{"compound": "Co2Pt2Ni5", "space_group": "C2/m", "method": "HSE12", "remark": "doubtful: the cell isn't fully relaxed", "net moment [μB per atom]": 1.12}
{"compound": "ZrMoN2", "space_group": "P31m", "method": "HSE06 hybrid DFT", "calculated smallest direct gap [eV]": 0.688, "hole mass (harmonic mean over directions) [m_e]": 0.395}
{"compound": "Ir2Co", "system": "thin (110)-oriented layer, slab thickness ca. 9 Å, Miller indices {100} referred to the underlying cubic lattice", "method": "rev-vdW-DF2", "net moment [μB per atom]": 0.33}
{"compound": "(100)-oriented Sr2InSn surface", "space_group": "P21/m", "system": "18.7 Å thick film", "method": "HSE06 hybrid DFT", "calculated band gap [eV]": 0.00}
{"compound": "ZrPtIn5", "space_group": "P4/mmm", "system": "In-site Pb (PbIn) (11-fold site), 1 of 20 replaced", "method": "r2SCAN meta-GGA", "density of states within about 0.4 eV of the Fermi level [states/eV per atom]": 0.434}
{"compound": "Au7CdAg2", "space_group": "C2/m", "method": "PET-MAD-S 1.6 (machine-learned potential)", "bulk modulus [GPa]": 106}
{"compound": "(100)-oriented ScNb2Si2 surface", "space_group": "P4/mbm", "system": "6.9 Å thick film", "method": "BEEF-vdW", "density of states within about 0.2 eV of the Fermi level [states/eV per atom]": 1.032}
{"compound": "NiSnF6", "space_group": "R-3", "system": "In substituting for Sn, 1 in 4", "method": "DD-r²SCANH", "calculated widest gap near the Fermi level [eV]": 5.922, "calculated gap between filled and empty levels [eV]": 0.000, "net spin moment of the cell [μB]": 9, "largest spin moment on one atom [μB]": 2.070}
{"compound": "(10-10)-oriented BaIrRh2In4 surface", "space_group": "R-3m", "system": "6.5 Å thick film", "method": "DFT-LDA", "work function [eV]": 3.57}
{"compound": "Zr4PN2", "space_group": "Cmcm", "system": "neutral P vacancy, 28-atom cell", "method": "r2SCAN meta-GGA", "mean outward shift of the defect site's first shell of neighbours [Å]": -0.066, "largest shift of a host atom [Å]": 0.155}
{"compound": "HfSn2S4Se2", "space_group": "C2/m", "system": "2D sheet, 1-layer", "method": "DFT-LDA", "ionization potential [eV]": 6.09}
{"compound": "VMnRuZn", "space_group": "F-43m", "method": "MACE-MPA-0 (machine-learned potential)", "shear modulus (Hill average) [GPa]": 63.00, "Young's modulus (Hill average) [GPa]": 166.8, "elastic constant C11 [GPa]": 212.5, "elastic constant C12 [GPa]": 130.8, "elastic constant C44 [GPa]": 84.25, "Poisson's ratio (Hill average)": 0.324}
{"compound": "Sc4RuAg", "space_group": "P4/mmm", "system": "Pt substituting for Ru, 1 in 4", "method": "r2SCAN meta-GGA", "density of states within about 0.4 eV of the Fermi level [states/eV per atom]": 1.169}
{"compound": "Bi2Sb2S3Se3", "space_group": "Pmc21", "system": "2D sheet, 1-layer", "method": "rev-vdW-DF2", "remark": "doubtful: it includes the strain energy of another functional's geometry", "energy of formation [eV per atom]": -0.24}
{"compound": "(100)-oriented ordered Hf0.5Ti1.5P surface", "space_group": "I4mm", "system": "3.6 Å thick film", "method": "DFT (PBEsol)", "density of states within about 0.2 eV of the Fermi level [states/eV per atom]": 1.331}
{"compound": "(100)-oriented MgLaAgSi2 surface", "space_group": "I-4m2", "system": "8.5 Å thick film", "method": "TM", "remark": "doubtful: it includes the strain energy of another functional's geometry", "surface energy [J/m²]": 1.45}
{"compound": "CuAl2-type iron digermanide", "system": "Ge-site As (AsGe), 1 of 16 replaced", "method": "HSE06 hybrid DFT", "density of states within about 0.4 eV of the Fermi level [states/eV per atom]": 0.237, "spin polarisation near the Fermi level [%]": 32.90, "net spin moment of the cell [μB]": 17.27, "largest spin moment on one atom [μB]": 2.649}
{"compound": "CrMoAs2", "space_group": "Pmc21", "method": "DFT (PBEsol)", "energy of formation [eV per atom]": -0.23}
{"compound": "V8Ni", "space_group": "I4/mmm", "system": "neutral vacancy on the vanadium sublattice (v_V) (8-fold site), vanadium-rich, 27 atoms/cell", "method": "r2SCAN meta-GGA", "defect formation energy [eV]": 2.91}
{"compound": "Sn2PbCdS4", "space_group": "P4/mmm", "method": "r2SCAN meta-GGA", "density of states within about 0.4 eV of the Fermi level [states/eV per atom]": 0.116}
{"compound": "FeIr2", "space_group": "P-3m1", "system": "(11-20) surface, 6.7 Å film", "method": "r2SCAN meta-GGA", "surface energy [J/m²]": 2.82}
{"compound": "Zn3PbSe4", "space_group": "Pm-3m", "method": "optB88-vdW", "remark": "doubtful: it includes the strain energy of another functional's geometry", "energy of mixing from PbSe and ZnSe in the Fm-3m structure [meV/atom]": 111.1}
{"compound": "rhombohedral barium carbodiimide", "system": "C-site Al (AlC), 1 of 12 replaced", "method": "DFT (PBEsol)", "substitution energy [eV]": 3.50}
{"compound": "Sr2N2I", "space_group": "P-1", "system": "Sr-site Na (NaSr), 1 of 12 replaced", "method": "r2SCAN meta-GGA", "density of states within about 0.4 eV of the Fermi level [states/eV per atom]": 0.411}